Ga2 Ir4 La3 (space group No. 12) by r2SCAN -> bare plasma frequency ω$_{pl}$ 3.29 eV, RMS Fermi velocity 3.92 ×10⁵ m/s, ρ$_{0λ}$ product 19.1 ×10⁻¹⁶ Ω m², ω$_{p}$,min 2.22 eV, max. plasma freq. 4.10 eV, ρλ along the most favorable axis 13.7 ×10⁻¹⁶ Ω m²
As1 Ba6 Br3 Se2 (space group No. 12) by r2SCAN+rVV10 -> bare plasma frequency ω$_{pl}$ 3.17 eV, RMS Fermi velocity 6.37 ×10⁵ m/s, ρ$_{0λ}$ product 31.8 ×10⁻¹⁶ Ω m², ω$_{p}$,min 3.06 eV, max. plasma freq. 3.25 eV, ρλ along the most favorable axis 30.8 ×10⁻¹⁶ Ω m²